With r²SCAN+DMFT at 600 K with a fixed double counting, paramagnetic, with an assumed rate for phonons, we obtain for Co5CdIn10 (P2/m) (remark: with mostly assumed scattering) a resistivity at 600 K by DMFT of 245 μΩ cm and a paramagnet's Seebeck coefficient at 600 K by DMFT of -33 μV/K.
With r²SCAN+DMFT at 600 K with a fixed double counting, paramagnetic, with an assumed rate for phonons, we obtain for Mn2Al3Ge (C2) (double counting: fixed, bands: r2scan, kelvin: 600) a resistivity at 600 K by DMFT of 310 μΩ cm.
Calculations on VO2 (I4/m) (double counting: following, bands: r2scan, kelvin: 600) with r²SCAN+DMFT at 600 K, paramagnetic, with an assumed rate for phonons yield a resistivity at 600 K by DMFT of 457 μΩ cm.
Calculations on La2Rh2O7 (Fd-3m) (double counting: following, bands: r2scan, kelvin: 600) with r²SCAN+DMFT at 600 K, paramagnetic, with an assumed rate for phonons yield a resistivity at 600 K by DMFT of 473 μΩ cm.
Calculations on Mn4Fe3Ga2 (P-1) with r²SCAN+DMFT at 600 K with a fixed double counting, paramagnetic, with an assumed rate for phonons yield a resistivity at 600 K by DMFT of 150 μΩ cm and a paramagnet's Seebeck coefficient at 600 K by DMFT of 0.0 μV/K.
With r²SCAN+DMFT at 600 K with a fixed double counting, paramagnetic, with an assumed rate for phonons, we obtain for Ta7Fe17Ga8 (I4mm) (double counting: fixed, bands: r2scan, kelvin: 600) a resistivity at 600 K by DMFT of 803 μΩ cm.
With r²SCAN+DMFT at 600 K with a fixed double counting, paramagnetic, with an assumed rate for phonons, we obtain for CoPt8 (I4/mmm) (double counting: fixed, bands: r2scan, kelvin: 600) (remark: with mostly assumed scattering) a resistivity at 600 K by DMFT of 20 μΩ cm and a Seebeck coefficient at 600 K by DMFT of -1 μV/K.
Calculations on Ba2Mn3GaAs4 (C222) (double counting: fixed, bands: r2scan, kelvin: 600) with r²SCAN+DMFT at 600 K with a fixed double counting, paramagnetic, with an assumed rate for phonons yield a resistivity at 600 K by DMFT of 954 μΩ cm and a paramagnet's Seebeck coefficient at 600 K by DMFT of -64 μV/K.